Simulation summary

vdW-DF-cx gives selenium substituting for zinc in gahnite (zinc aluminate) (on 1 of 4 sublattice sites) a calculated widest gap near the Fermi level of 1.886 eV and a calculated gap between filled and empty levels of 1.886 eV.